Calculations on Ta₂ZrB₆ (R3̄m, no. 166) with PBEsol (remark: doubtful) yield a ZrB₂–TaB₂ mixing energy (P6/mmm endmembers as reference) of -16.21 meV/atom.